Crystal; Space group; Case; Theory; ΔV/V [%]
MgAl2CGe; P3m1; at 1.5 GPa; r²SCAN; -1.664
MnS; P63/mmc; at 10 GPa; GGA-PBE; -20.03
tetragonal intermetallic NiCu2Zn; P4/mmm; at 4 GPa; GGA-PBE; -2.591
D023 ZrAl3; I4/mmm; at 15 GPa; r²SCAN; -10.36
nickeline (nickel arsenide); P63/mmc; at 5 GPa; GGA-PBE; -3.465
tetragonal scandium gallium aluminum nitride ScGaAl2N4; P-42m; at 5 GPa; GGA-PBEsol; -2.594
hexagonal GeNa6S; P-6m2; at 1 GPa; GGA-PBEsol; -4.440
trigonal molybdenum rhenium sulfide MoReS4; P-3m1; at 1 GPa; PBE+D3(BJ); -1.751